According to DFT-PBE, ilmenite-type MnSnO3 (R-3) has a largest spin moment on one atom of 4.051 μB.
According to rev-vdW-DF2, orthorhombic AsCoO2S (Pmm2, no. 25) (at 4.5 GPa) has a largest spin moment on one atom of 1.555 μB.